cadmium mercury sulfide CdHg3S4 (R3m), +1.6% strain applied along the [1-100] axis
functional: r2SCAN meta-GGA
lattice constant a: 4.233 Å
lattice constant c: 40.84 Å
density: 6.704 g/cm³
mean distance to the nearest neighbour: 2.564 Å
shortest distance from Hg to its first shell of neighbours: 2.569 Å
longest distance from Hg to its first shell of neighbours: 2.578 Å

C5H5NTe3 (P-1), +2.4% (001) biaxial strain
functional: r2SCAN+D3(BJ)
lattice constant a: 4.573 Å
lattice constant b: 7.380 Å
lattice constant c: 13.37 Å
density: 3.586 g/cm³
mean distance to the nearest neighbour: 1.395 Å
shortest distance from C to its first shell of neighbours: 1.086 Å

strontium magnesium tetrafluoride (SrMgF4) (Cmcm)
functional: HSE06 hybrid DFT
lattice constant a: 4.038 Å
lattice constant b: 14.81 Å
lattice constant c: 5.540 Å
density: 3.766 g/cm³
mean distance to the nearest neighbour: 2.049 Å
observed: density 3.9 g/cm³ (X-ray density, X-ray powder diffraction)

C2Br3N (Cmc21), pressurized to 3 GPa
functional: HSE06+D3
lattice constant a: 7.000 Å
lattice constant b: 7.108 Å
lattice constant c: 9.954 Å
density: 3.725 g/cm³
mean distance to the nearest neighbour: 1.588 Å